DFT results

Crystal, Space group, System, Theory, Result
HfFePtAl, F-43m, "neutral hafnium antisite on the aluminum site, simulation box of 32 atoms", v2-sregTM, N(E) within ~0.4 eV of E_F 0.402 states/eV per atom; degree of spin polarisation around E_F 55.09 %; net spin magnetization integrated over the cell 8.987 Bohr magnetons; largest atomic spin magnetic moment 1.337 Bohr magnetons
Ti3Al, I4/mmm, "aluminum-site zinc, 1/9 substitution", DFT-LDA, N(E) within ~0.4 eV of E_F 1.103 states/eV per atom
Sr2Pd3AgBi4, P-4m2, "neutral vacant strontium site, simulation box of 30 atoms", vdW-DF2, N(E) within ~0.4 eV of E_F 0.480 states/eV per atom
CaCu4Al8, C2/m, "aluminum-site lead (14-fold site), 1/16 substitution", DFT (PBEsol), N(E) within ~0.4 eV of E_F 0.259 states/eV per atom
CaIn5O8, F-43m, "indium-site lead (4-fold site), 1/20 substitution", r2SCAN+SOC, N(E) within ~0.4 eV of E_F 0.075 states/eV per atom
3R-LiTiS2, R-3m, "neutral Ti vacancy, 52-atom cell", DFT (PBEsol), N(E) within ~0.4 eV of E_F 0.415 states/eV per atom
beta-MoGe2, I4/mmm, "germanium-site nickel, 1/18 substitution", hybrid DFT (HSE06), N(E) within ~0.4 eV of E_F 0.296 states/eV per atom
TaNbCN, P63mc, "neutral niobium antisite on the tantalum site, simulation box of 32 atoms", DFT-LDA, N(E) within ~0.4 eV of E_F 0.318 states/eV per atom
TiWRu3Co3, P-4m2, "titanium-site hafnium, 1/4 substitution", DFT (r2SCAN), N(E) within ~0.4 eV of E_F 1.036 states/eV per atom
Ni3Ag3Au2In16, I222, -, hybrid DFT (HSE06), N(E) within ~0.4 eV of E_F 0.344 states/eV per atom; Ag3AuIn8–Ni3AuIn8 mixing energy (Ibam endmembers as reference) 25.20 meV atom⁻¹
Ca2Rh4InGa3, C222, "calcium-site barium, 1/6 substitution", DFT (r2SCAN), N(E) within ~0.4 eV of E_F 0.398 states/eV per atom
VNbO4, P2/c, "S substituting for O (next to 2 Nb and 1 V), 1 in 16", DFT (PBEsol), N(E) within ~0.4 eV of E_F 0.411 states/eV per atom; degree of spin polarisation around E_F 92.26 %; net spin magnetization integrated over the cell 8 Bohr magnetons; largest atomic spin magnetic moment 1.462 Bohr magnetons
Y4SiPSe2, P2/m, -, DFT-LDA, N(E) within ~0.4 eV of E_F 0.262 states/eV per atom
Zr3Se2, I4/mmm, -, DFT-LDA, N(E) within ~0.4 eV of E_F 0.567 states/eV per atom
Pb3Sn2HgTe6, P-1, "Bi substituting for Te (next to 3 Pb and 3 Sn), 1 in 18", BEEF-vdW, N(E) within ~0.4 eV of E_F 0.321 states/eV per atom
Sr3Pt8Zn, Cm, "neutral Pt vacancy (site 2 of 4), 36-atom cell", r2SCAN+SOC, N(E) within ~0.4 eV of E_F 0.495 states/eV per atom